Q: What does r²SCAN give for a substitutional Bi impurity at the Sr site in cubic SrTiO3?
A: The bismuth Bader net charge at a total defect charge of +1 is 1.99 e.